Sc5SbSe4 (Immm), (010) face, 9.7 Å film by BEEF-vdW (remark: doubtful: it includes the strain energy of another functional's geometry) => E_surf 0.84 J m-2
FePd5Cu6 (Immm), (001) face, 11.5 Å film by EAM (force field) => E_surf 1.62 J m-2
In2GaAs2Sb (I-4m2), (100) face, 8.6 Å film by hybrid DFT (HSE06) (remark: doubtful: it includes the strain energy of another functional's geometry) => E_surf 0.46 J m-2
CuFeSb (P4/nmm), (100) face, 3.8 Å film by DFT-PBEsol => E_surf 1.13 J m-2
B5P2AsSb2 (C2), (100) face, 11.5 Å film by DFT (r2SCAN) => E_surf 1.91 J m-2
Pt2Sn5 (R-3m), (10-11) surface, 7.8 Å film by DFT (r2SCAN) => E_surf 0.52 J m-2
ScSeS (C2/m), (001) face, 15.1 Å film by hybrid DFT (HSE06) => E_surf 0.32 J m-2
V4W3Mn (P4/mmm), (110) face, 8.5 Å film by hybrid DFT (HSE06) (remark: doubtful: it includes the strain energy of another functional's geometry) => E_surf 3.30 J m-2
Ca3Zn2Ga (P4/mmm), (110) face, 7.6 Å film by N12 (remark: doubtful: it includes the strain energy of another functional's geometry) => E_surf 0.81 J m-2
Ru2CoNi2Al3 (R3m), (11-20) surface, 10.2 Å film by r2SCAN+rVV10 (remark: doubtful: it includes the strain energy of another functional's geometry) => E_surf 2.42 J m-2
Cu2Al (P-3m1), (10-10) face, 7.1 Å film by EAM (force field) (remark: doubtful: the cells may differ in a second way, such as a distortion that only some of them made, so their differences needn't come from the stated change) => E_surf 1.35 J m-2
BaBiS2F (P4/nmm), (100) face, 10.5 Å film by r2SCAN+SOC => E_surf 0.53 J m-2
Ag2HgSiSe3Te (Cm), (010) face, 4.2 Å film by PET-OMAD-S (machine-learned potential) => E_surf 0.29 J m-2
SrY4Se5 (C2/m), (110) face, 7.7 Å film by BEEF-vdW (remark: doubtful: it includes the strain energy of another functional's geometry) => E_surf 0.88 J m-2
BaAg2HfSe4 (I222), (001) surface, 12.8 Å film by hybrid DFT (HSE06) => E_surf 0.19 J m-2
Nb2Co2In (P4/mbm), (100) face, 7.0 Å film by r2SCAN+rVV10 => E_surf 2.56 J m-2